DFT results

Formula, Case, Theory, Remark, Result
conversion of the ring species cyclo[C(CH2CH3)CH2CH2CH2CHCH]* to cyclo[C(CH2CH3)CH2CH2CHCHCH]* with release of H* onto Ru(10-15), -, r2SCAN+rVV10//rev-vdW-DF2, the same calculation in rev-vdW-DF2 missed its lab check, activation energy from the adsorbed reactant 0.38 eV
CC(O)O* → CO2* + C* on Mo(110), -, optB88-vdW//rev-vdW-DF2, the same calculation in rev-vdW-DF2 missed its lab check, activation energy from the adsorbed reactant 1.01 eV
CH3C(O)2CHC(CH3)O* → acac* + O* on the Ir(211) surface, acac: acetylacetonate, optB88-vdW//rev-vdW-DF2, the same calculation in rev-vdW-DF2 missed its lab check, activation energy from the adsorbed reactant 0.27 eV
reaction AlFI2(a) → AlI2(a) + F(a) on Al-terminated γ-TiAl(110), -, rev-vdW-DF2, this method missed its lab check, activation energy from the adsorbed reactant 0.52 eV; apparent activation energy relative to the gas-phase reactant -1.84 eV
the reaction CF3CO* → CF3* + CO* on Rh(111) precovered with 4.0 N per nm², 1.01 nm² cell, r2SCAN+rVV10//rev-vdW-DF2, the same calculation in rev-vdW-DF2 missed its lab check on clean surfaces' barriers; the slab's lower magnetic state isn't used, "activation energy from the adsorbed reactant 1.55 eV; Ea,rev (from separately adsorbed products) 2.43 eV; change in transition-state energy from the clean surface, with both energies relative to the gas 0.40 eV"
dissociation step CCC(ad) → C2(ad) + C(ad) on RhSi(011) with silicon termination (MnP-type unit cell with b < a < c), -, RPBE//rev-vdW-DF2, -, activation energy from the adsorbed reactant 2.21 eV
nickel–ligand bond scission Ni(CH3CH(CH3)NCHCHNC(CH3)CH3)* → Ni* + CH3CH(CH3)NCHCHNC(CH3)CH3* on Al/Ni-terminated NiAl(110), -, r2SCAN+rVV10//rev-vdW-DF2, the same calculation in rev-vdW-DF2 missed its lab check; an earlier saddle may be higher; the saddle is mainly another motion than the bond's breaking, activation energy from the adsorbed reactant 0.54 eV
reaction SiClI2* → SiI2* + Cl* on Si-terminated ZrSi2(021) (axes c < a < b), -, optB88-vdW//rev-vdW-DF2, the same calculation in rev-vdW-DF2 missed its lab check; the saddle has no imaginary mode on a rigid slab; the surface itself rearranges; the saddle is mainly another motion than the bond's breaking, activation energy from the adsorbed reactant 0.45 eV
decomposition of surface-bound AlBr3 to surface-bound AlBr2 and bromine adatom on W(110), -, optB88-vdW//rev-vdW-DF2, the same calculation in rev-vdW-DF2 missed its lab check; a pose with a barely broken bond is lower, activation energy from the adsorbed reactant 0.01 eV
the reaction NHNH* → NHN* + H* on N-terminated ε-TaN(10-11), -, RPBE//rev-vdW-DF2, -, activation energy from the adsorbed reactant 1.24 eV; apparent activation energy relative to the gas-phase reactant -2.35 eV
"SiCl2OC(CH3)(CHC(CH3)(O))_ads → acac_ads + SiCl2_ads on PtSi(011) (Si termination, b < a < c)", acac: acetylacetonate, rev-vdW-DF2, "this method missed its lab check; the barrier may be far too high, as the path may not begin at the reactant's lowest pose", activation energy from the adsorbed reactant 1.55 eV
surface reaction CH3CH2CHC(ads) → CH3CHCHC(ads) + H(ads) on C49-TiSi2(021) with Si termination (lattice parameters a < c < b), -, r2SCAN+rVV10//rev-vdW-DF2, the same calculation in rev-vdW-DF2 missed its lab check, activation energy from the adsorbed reactant 0.85 eV
the reaction Co(iPr-dad)* → Co* + iPr-dad* on Al/Co-terminated CoAl(110), "iPr-dad: 1,4-diisopropyl-1,4-diazabutadiene", r2SCAN+rVV10//rev-vdW-DF2, "the same calculation in rev-vdW-DF2 missed its lab check; the energy of spin polarization is rev-vdW-DF2's; the program warned about an electronic state; may be too high, as its change with spin is borrowed; DFT didn't follow the whole path; the slab's lower magnetic state isn't used", activation energy from the adsorbed reactant 1.21 eV
CHNH2* → CNH2* + H* on Al/Sc-terminated Al3Sc(111), -, optB88-vdW//rev-vdW-DF2, the same calculation in rev-vdW-DF2 missed its lab check, activation energy from the adsorbed reactant 1.32 eV
the reaction CHCHCHCHCHCH* → CHCHCHCHCHC* + H* on Ni(111), -, RPBE//rev-vdW-DF2, -, activation energy from the adsorbed reactant 0.66 eV
the reaction Al(acac)* → Al* + acac* on Co(0001), acac: acetylacetonate, rev-vdW-DF2, "this method missed its lab check; the barrier may be far too high, as the path may not begin at the reactant's lowest pose", activation energy from the adsorbed reactant 1.58 eV
fragmentation of an adsorbed star-shaped C4 cluster into adsorbed CCC and a carbon adatom on aluminum-terminated RuAl(100), star-C4: three bare carbon atoms around a fourth, optB88-vdW//rev-vdW-DF2, the same calculation in rev-vdW-DF2 missed its lab check, activation energy from the adsorbed reactant 0.36 eV
CHCNC* → CHC* + CN* on Al/Ir-terminated IrAl(110), -, rev-vdW-DF2, this method missed its lab check, activation energy from the adsorbed reactant 0.30 eV
elementary step *SiH2N(C(CH3)(NCH(CH3)2))(CH(CH3)2) → *SiHN(C(CH3)(NCH(CH3)2))(CH(CH3)2) + *H on the Co/Si termination of CoSi2(110), -, optB88-vdW//rev-vdW-DF2, the same calculation in rev-vdW-DF2 missed its lab check, activation energy from the adsorbed reactant 0.31 eV
the reaction Al(CH3CH(CH3)O)I* → Al(CH3CH(CH3)O)* + I* on Al-terminated Al3Ti(110), -, RPBE//rev-vdW-DF2, the top lies below the separated reactants or products, activation energy from the adsorbed reactant 0.52 eV
C2H5* → C2H4* + H* on Ni/Si-terminated NiSi(111), -, optB88-vdW//rev-vdW-DF2, the same calculation in rev-vdW-DF2 missed its lab check, activation energy from the adsorbed reactant 1.62 eV
the reaction SiF2CH3* → SiFCH3* + F* on Ru/Si-terminated CsCl-type RuSi(110), -, optB88-vdW//rev-vdW-DF2, the same calculation in rev-vdW-DF2 missed its lab check, activation energy from the adsorbed reactant 0.68 eV
SiBrI3* → SiI3* + Br* on the Si-terminated tetragonal MoSi2(112) surface, -, optB88-vdW//rev-vdW-DF2, the same calculation in rev-vdW-DF2 missed its lab check, activation energy from the adsorbed reactant 0.21 eV; apparent activation energy relative to the gas-phase reactant -0.74 eV
reaction Ti(CH3)(Cp)* → Ti(CH3)* + (Cp)* on Si-terminated TiSi(210) (axes b < c < a), -, rev-vdW-DF2, this method missed its lab check; the saddle has no imaginary mode on a rigid slab; DFT didn't follow the whole path, activation energy from the adsorbed reactant 1.75 eV